| Crystal | Space group | Functional | Bulk modulus B0 [GPa] |
|---|---|---|---|
| Zn2PdCa2 | Immm | r2SCAN+rVV10 | 55 |
| ZrCl2 | P6_3/mmc | r2SCAN+rVV10 | 39 |
| MnHf48Mg15N16 | Fmm2 | r²SCAN | 123 |
| Mg5SeS4 | R-3m | r²SCAN | 77 |
| CdSe2O5 | C2/c | r²SCAN | 37 |
| Au2Pd3Ba | P6/mmm | r²SCAN | 105 |
| Rh7Nb3 | Cmmm | r2SCAN+rVV10 | 270 |
| Ni11Ge2Te4 | P4mm | r2SCAN+rVV10 | 69 |
| Sc5GeS4 | I4/m | r²SCAN | 98 |
| Pd2LiSb2 | C2/m | r²SCAN | 88 |
| Mg3TeSe2 | Cc | r2SCAN+rVV10 | 46 |
| VMnGa8 | Pm-3m | r²SCAN | 88 |
| cubic V2AlO4 | - | r²SCAN | 216 |
| MgHg3Te4 | I-42m | r2SCAN+rVV10 | 42 |
| MgNa2GeTe4 | I-42m | r²SCAN | 22 |
| SrZnSe2O6 | P2_1/c | r²SCAN | 32 |